CNSF3 (Cmc21) / r2SCAN+D4 / heat of formation: -0.69 eV/atom
perovskite MnVO3 / r²SCAN / heat of formation: -2.38 eV/atom